First-principles data

| formula | space group | system | method | mean atomic volume [Å^3/atom] |
|---|---|---|---|---|
| In5AlP4Sb2 | P3m1, #156 | +0.75% uniaxial strain along [1-100] | SevenNet-l3i5 (machine-learned potential) | 28.6 |
| In2SrF4 | I4/mmm, #139 | - | vdW-DF2 | 21.5 |
| InGa3P3Sb | P3m1 | -0.8% biaxial strain in the (11-20) plane | DFT (r2SCAN) | 23.5 |
| PbBiVO5 | P-1 | -0.5% uniaxial strain along [001] | DFT-PBEsol | 15.7 |